First-principles data

B3LYP-D4/C-PCM with no outer waters run on aqueous [Ru(CH2N4)(OH)(H2O)4]²⁺, octahedral, doublet, ligand bound by 1 ring N, protonated at ring N; ligand, in any protonation state: tetrazolate finished: bond length from Ru to the ligand's ring N = 2.015 Å, bond length from Ru to hydroxide = 1.909 Å, shortest bond length from Ru to water = 2.061 Å, longest bond length from Ru to water = 2.130 Å
B3LYP-D4/C-PCM with no outer waters run on aqueous species Ru(C2H3N3)(H2O)5²⁺, octahedral, singlet, ligand bound by 1 ring N, protonated at ring N; ligand, in any protonation state: 1,2,4-triazole finished: bond length from Ru to the ligand's ring N = 2.018 Å, shortest bond length from Ru to water = 2.134 Å, longest bond length from Ru to water = 2.180 Å